{"formula": "AlOF", "sg": "Pmmn", "case": "nanosheet, N = 2 layers", "xc": "PBE0@PBE", "calculated Eg [eV]": 8.15}